First-principles data

| Crystal | Symmetry | System | Theory | Remark | E_vac − EF [eV] |
|---|---|---|---|---|---|
| BaSrPdAl | R3m | (112̄0) slab, 11.0 Å thick | r2SCAN+D3(BJ) | - | 2.7 |
| Y₂ScAu | Imm2 | (010) slab, 12.7 Å thick | MS-B86bl | - | 3.2 |
| Co₂Ga₂Sn | P3̄m1 | (0001) slab, 4.9 Å thick | r2SCAN+rVV10 | - | 5.0 |
| Ag2Cu | P4/nmm | (100) surface, 9.9 Å film | HSE06 | - | 4.0 |
| Ti₂Sn | P6₃/mmc | (101̄0) slab, 4.1 Å thick | r2SCAN | - | 4.4 |
| Sr₂Pd | - | (001) film, with a thickness of about 10 Å | SOGGA | - | 2.4 |
| LaCuNiGe₂ | P4/nmm | (100) slab, 6.3 Å thick | HSE06 | - | 3.9 |
| CoCuInBi | Pmc2₁ | (110) slab, 16.1 Å thick | r2SCAN | doubtful | 4.2 |
| MnVSb₂O₈ | Cmmm | (100) slab, 9.7 Å thick | SOGGA | - | 5.5 |
| YWO₄ | Cmmm | (010) slab, 13.8 Å thick | PBEsol | - | 3.9 |
| ReCr₂O₆ | P4₂/mnm | (001) slab, 9.0 Å thick | r2SCAN+rVV10 | - | 3.9 |
| La₂Rh₂Zn | - | (001) film, thickness: approx. 12 Å, indexing: ordered cell, substitution: Pt for outermost Rh | PBEsol | - | 3.7 |
| BaPdP | I41md | (100) surface, 6.6 Å film | r2SCAN+SOC | - | 3.1 |
| La₃Bi₂Se | - | (10-10) film, thickness: approx. 12 Å, indexing: ordered cell, substitution: Sb for outermost Bi | r2SCAN | - | 3.0 |
| Zr3Ru2Si4 | C2/m | (010) surface, 4.0 Å film | r2SCAN | - | 4.4 |
| V₅Pd | C2/m | (110) slab, 11.4 Å thick | r2SCAN | - | 3.7 |
| PdCu4 | C2/m | (010) surface, 7.3 Å film | r2SCAN+rVV10 | - | 4.7 |
| BaAuSn | Imm2 | (100) slab, 9.9 Å thick | MS0 | - | 3.0 |
| SrN | C2/m | (001) surface, 6.6 Å film | optB88-vdW | - | 1.9 |
| Zr₅In | Cmmm | (010) slab, 20.4 Å thick | vdW-DF3-opt2 | - | 4.2 |
| WMo₂O₆ | P4₂/mnm | (100) slab, 7.4 Å thick | GAM | - | 6.0 |
| Zr₂ZnAl | I4/mmm | (100) slab, 6.4 Å thick | r2SCAN+SOC | - | 3.7 |
| LaPdAuSn₂ | P4/nmm | (100) slab, 9.2 Å thick | PBEsol | - | 4.2 |
| VPtSe₃Te | Pm | sheet, 1-layer-thick film | TM | doubtful | 5.1 |
| AgSbSe₃ | C2/m | (100) slab, 13.6 Å thick | r2SCAN | - | 5.4 |
| Ti₂NbGe₂ | P4/mbm | (100) slab, 10.2 Å thick | HSEsol | - | 4.2 |
| Y₆Sb₅Se | C2/m | (010) slab, 6.4 Å thick | r2SCAN | - | 3.9 |
| AuCu3-type Pu₃Ga | - | (111) slab, 10.3 Å thick | EV93 | not the ground state | 2.7 |
| Mg₅Bi | P6̄2m | (101̄0) slab, 9.6 Å thick | PBEsol | - | 3.5 |
| NpIrSn | P-62m | (10-10) surface, 6.3 Å film | PBEsol+SOC | - | 3.3 |
| ZrPdAg | I4mm | (110) slab, 12.3 Å thick | LDA | - | 4.5 |
| Nb₂W₃Mo₄ | P3̄m1 | (112̄0) slab, 8.9 Å thick | HSEsol | - | 4.7 |